[hybrid DFT (HSE06)] O interstitial near the amorphous HfO2/amorphous In3GaZn2O8 interface, 1.8 Å into the amorphous In3GaZn2O8 from interface 1, bonded to 1 Hf + 1 In + 1 O at charge +2, bonded to 2 Hf + 1 Zn at charge -2 (remark: one site in one model; shallow levels aren't counted; its depth differs with its charge): stable charge state at the VBM of amorphous In3GaZn2O8 = 1 e, equilibrium defect charge in the n-type limit, E_F = E_C of amorphous In3GaZn2O8 = -2 e